Simulation summary

PBEsol predicts that the band of the bend of OH bonded to two Hf (the 4th highest in wavenumber of 6 such; 2 modes per cell) on amorphous HfO2 with a surface OH density of 6.7 nm⁻² (cell area 1.2 nm²) (remark: such values missed their lab check in r2SCAN+rVV10; one small patch, and a learned potential made the glass) has an intensity-weighted mean harmonic frequency of 716 cm^-1.
r2SCAN gives a nitrogen dopant on an oxygen site in anatase titanium(IV) oxide [I41/amd, tetragonal] (net magnetization 0 μB (q = +1), 1 μB (q = 0), metastable geometry for q = +1) (remark: one charge is never the lowest (negative U); a lower electronic state was found; such energies were too low in their lab check) a photon energy of vertical emission on electron capture at charge +1, if radiative of 1.74 eV.
rev-vdW-DF2 predicts that the hydrogen atom adsorbed on the Si/Ti termination of TiSi(210) (axes b < c < a, 1.0 H atoms/nm², most stable site) has a H local vibrational mode (LVM) frequency, lowest of three, host frozen of 667 cm^-1, a wavenumber ν̃ of the second highest of three localised hydrogen vibrations in a static lattice of 924 cm^-1 and a largest of the three hydrogen vibration frequencies in the rigid-lattice approximation of 1190 cm^-1.
r²SCAN+rVV10//rev-vdW-DF2 gives the elementary step Al(CH3)2Cl* → Al(CH3)2* + Cl* on the Al/Ni-terminated NiAl(110) surface precovered by 3.0 Me-amd nm⁻² (1.64 nm² cell, Me-amd: N,N'-dimethylacetamidinate) (remark: the same calculation in rev-vdW-DF2 missed its lab check on clean surfaces' barriers) a reaction barrier measured from the adsorbed reactant of 0.76 eV and an apparent activation barrier, referenced to the gas-phase reactant of 0.20 eV.